First-principles data

Task: estimate the RPBE result for Cu-for-Ta substitution at the (101̄2) twin interface in WC-type TaN (0.69 nm² per solute atom) (remark: not checked against measurements).
Answer: segregation energy from a substitutional site in bulk TaN (negative if bound) (most stable site) -1.71 eV